Crystal & Case & Theory & Remark & Result \\
\hline
pristine rhodium (111) substrate & C atom (in CO; bonded to O, and to 3 Rh of the surface) of the adsorbed product of the step Ru(dmbd)(CO)3 → Ru(dmbd)(CO)2* + CO* (dmbd = 2,3-dimethylbutadiene), adsorption density 1.01 nm⁻² & r²SCAN on r²SCAN+rVV10 geometries & the product may have lower forms & Bader effective charge of carbon in the ground state 0.75 e; Bader atomic charge q(C) in the core-hole final state, hole charge counted 0.04 e; screening electrons gained by the adsorbate with the core hole (Bader count, which overstates charge transfer) 1.17 \\
bare, unpassivated (0001) surface of the α polymorph of Al$_{2}$O$_{3}$ & C atom (bonded to 3 H and C; one of 4 alike) of intact adsorbed Zr(NEtMe)4, adsorption density 0.73 nm⁻² & r²SCAN on r²SCAN+rVV10 geometries & - & Bader effective charge of carbon in the ground state -0.03 e; Bader atomic charge q(C) in the core-hole final state, hole charge counted -1.11 e; screening electrons gained by the adsorbate with the core hole (Bader count, which overstates charge transfer) 0.10; spread of the C 1s initial-state shifts across like atoms (highest minus lowest) 0.40 eV \\
bare NiAl(110) & C atom (bonded to 3 H and N; one of 3 alike) of intact adsorbed AlH3(NMe3), coverage 1.08 per nm² & r²SCAN on r²SCAN+rVV10 geometries & - & Bader effective charge of carbon in the ground state 0.26 e; spread of the C 1s initial-state shifts across like atoms (highest minus lowest) 0.25 eV \\
bare Co(0001) & C atom (in C6H5S; bonded to H and 2 C, and to Co of the surface; C-C 1.43 to 1.44 Å, C-surface Co 2.32 Å; one of 2 alike) of reacted PhSH (split into C6H5S (on Co) and H (on Co)), coverage 1.19 per nm² & r²SCAN on r²SCAN+rVV10 geometries & other products may be lower & Bader effective charge of carbon in the ground state -0.19 e; Bader atomic charge q(C) in the core-hole final state, hole charge counted -1.24 e; screening electrons gained by the adsorbate with the core hole (Bader count, which overstates charge transfer) 0.83 \\